DFT results

| Formula | Symmetry | System | Method | Average distance from Hg to its 4 nearest neighbors [angstrom] |
|---|---|---|---|---|
| Cd2Hg2S3Se | Amm2 | 1 + 1 superlattice | PBE | 2.627 |